DFT results

Ir$_{8}$Pd in #139
functional: r2SCAN
remark: metallic, and in good metals electrons carry most of the heat
B/G: 1.73
v$_{l}$: 5.41 km s⁻¹
transverse elastic wave velocity v$_{t}$: 3.09 km s⁻¹
average sound velocity: 3.43 km s⁻¹
Debye temp.: 421 K
κ$_{ph}$,min: 1.1 W/(m K)

Y$_{6}$ZnSi$_{2}$ in #71
functional: r2SCAN
remark: metallic, and in good metals electrons carry most of the heat
B/G: 1.41
v$_{l}$: 5.01 km s⁻¹
transverse elastic wave velocity v$_{t}$: 3.02 km s⁻¹
average sound velocity: 3.34 km s⁻¹
Debye temp.: 337 K
κ$_{ph}$,min: 0.70 W/(m K)

Ca$_{3}$PtIn$_{5}$ in #189
functional: r2SCAN
remark: metallic, and in good metals electrons carry most of the heat
B/G: 1.74
v$_{l}$: 3.75 km s⁻¹
transverse elastic wave velocity v$_{t}$: 2.14 km s⁻¹
average sound velocity: 2.38 km s⁻¹
Debye temp.: 242 K
κ$_{ph}$,min: 0.52 W/(m K)

CaY$_{2}$Zr$_{3}$N$_{6}$ in #12
functional: r2SCAN
remark: metallic, and in good metals electrons carry most of the heat
B/G: 1.35
v$_{l}$: 8.18 km s⁻¹
transverse elastic wave velocity v$_{t}$: 4.99 km s⁻¹
average sound velocity: 5.51 km s⁻¹
Debye temp.: 695 K
κ$_{ph}$,min: 1.8 W/(m K)

TiVN$_{2}$ in #123
functional: r2SCAN
remark: metallic, and in good metals electrons carry most of the heat
B/G: 1.44
v$_{l}$: 9.80 km s⁻¹
transverse elastic wave velocity v$_{t}$: 5.89 km s⁻¹
average sound velocity: 6.52 km s⁻¹
Debye temp.: 923 K
κ$_{ph}$,min: 2.7 W/(m K)

Ca$_{4}$Ag$_{2}$ZnGa in #166
functional: r2SCAN
remark: metallic, and in good metals electrons carry most of the heat
B/G: 1.62
v$_{l}$: 4.14 km s⁻¹
transverse elastic wave velocity v$_{t}$: 2.41 km s⁻¹
average sound velocity: 2.67 km s⁻¹
Debye temp.: 273 K
κ$_{ph}$,min: 0.59 W/(m K)

Y$_{2}$AlF$_{9}$ in #164
functional: r2SCAN
B/G: 2.42
v$_{l}$: 6.82 km s⁻¹
transverse elastic wave velocity v$_{t}$: 3.52 km s⁻¹
average sound velocity: 3.94 km s⁻¹
Debye temp.: 455 K
κ$_{ph}$,min: 1.2 W/(m K)

Sr4Pt in Cmce
functional: r2SCAN+rVV10
remark: metallic, and in good metals electrons carry most of the heat
B/G: 1.80
v$_{l}$: 2.75 km s⁻¹
transverse elastic wave velocity v$_{t}$: 1.55 km s⁻¹
average sound velocity: 1.73 km s⁻¹
Debye temp.: 144 K
κ$_{ph}$,min: 0.26 W/(m K)

PrMnGe in #129
functional: r2SCAN
remark: metallic, and in good metals electrons carry most of the heat
B/G: 1.42
v$_{l}$: 4.61 km s⁻¹
transverse elastic wave velocity v$_{t}$: 2.78 km s⁻¹
average sound velocity: 3.08 km s⁻¹
Debye temp.: 326 K
κ$_{ph}$,min: 0.72 W/(m K)

Ba$_{3}$YSn$_{2}$O$_{9}$ in #164
functional: r2SCAN
remark: metallic, and in good metals electrons carry most of the heat
B/G: 1.84
v$_{l}$: 6.05 km s⁻¹
transverse elastic wave velocity v$_{t}$: 3.39 km s⁻¹
average sound velocity: 3.78 km s⁻¹
Debye temp.: 455 K
κ$_{ph}$,min: 1.2 W/(m K)

Cr$_{5}$Se$_{8}$ in #12
functional: r2SCAN
remark: metallic, and in good metals electrons carry most of the heat
B/G: 1.69
v$_{l}$: 4.30 km s⁻¹
transverse elastic wave velocity v$_{t}$: 2.47 km s⁻¹
average sound velocity: 2.75 km s⁻¹
Debye temp.: 299 K
κ$_{ph}$,min: 0.69 W/(m K)

TiMnRu$_{2}$ in #123
functional: r2SCAN
remark: metallic, and in good metals electrons carry most of the heat
B/G: 1.88
v$_{l}$: 6.39 km s⁻¹
transverse elastic wave velocity v$_{t}$: 3.57 km s⁻¹
average sound velocity: 3.97 km s⁻¹
Debye temp.: 492 K
κ$_{ph}$,min: 1.3 W/(m K)